{"formula": "magnesite (MgCO₃)", "case": "+1% biaxial strain in the (0001) plane", "lab value": "unstrained MgCO3 (R-3c): static permittivity 8.1 (291 K, at 200 kHz)", "xc": "DFT (PBE)", "static dielectric constant": 7.3}
{"formula": "Mg₂ZnS₃", "sg": "P3̄m1", "xc": "DFT (PBEsol)", "static dielectric constant": 23.4}
{"formula": "Ca₃AsSb", "sg": "Pmm2", "case": "-1% biaxial strain in the (001) plane", "xc": "DFT (PBE)", "remark": "doubtful", "static dielectric constant": 11.2}
{"formula": "LiZnP", "sg": "F-43m", "case": "+0.5% uniaxial strain along [001]", "lab value": "unstrained LiZnP (zincblende, F-43m): static permittivity 9.6", "xc": "DFT (PBEsol)", "static dielectric constant": 15.1}
{"formula": "HfO₂", "sg": "Pca2₁", "case": "+3% biaxial strain in the (001) plane", "lab value": "HfO2 (orthorhombic ferroelectric, Pca21): static permittivity 30 (approximate value, polycrystalline film)", "xc": "DFT (PBEsol)", "static dielectric constant": 25.4}
{"formula": "Al₃PAs₂", "sg": "P3m1", "xc": "DFT (PBEsol)", "static dielectric constant": 11.2}
{"formula": "antifluorite Li₂S", "case": "+1% biaxial strain in the (001) plane", "xc": "AM05", "static dielectric constant": 7.8}
{"formula": "wurtzite ZnSe", "case": "+1% uniaxial strain along [0001], other dimensions held", "lab value": "unstrained ZnSe (F-43m): static permittivity 9", "xc": "DFT (PBEsol)", "remark": "doubtful", "static dielectric constant": 10.2}
{"formula": "zinc-blende GaN", "sg": "F4̄3m", "case": "+1.6% biaxial strain in the (001) plane", "lab value": "unstrained GaN (zincblende, F-43m): static permittivity 9.3", "xc": "DFT (PBEsol)", "static dielectric constant": 10.8}
{"formula": "HgO", "sg": "P3₂21", "case": "+0.75% uniaxial strain along [1-100]", "lab value": "unstrained HgO (yellow, Pnma): static permittivity 9.4 (298 K, at 100 kHz)", "xc": "PBE+D3(BJ)", "remark": "doubtful", "static dielectric constant": 12.1}
{"formula": "ordered CuIn₀.₅Al₀.₅O₂", "sg": "P3̄m1", "xc": "DFT (PBE)", "remark": "doubtful", "static dielectric constant": 9.9}
{"formula": "LiCuS", "sg": "F-43m", "case": "at 12 GPa", "xc": "r2SCAN+D3(BJ)", "static dielectric constant": 8.4}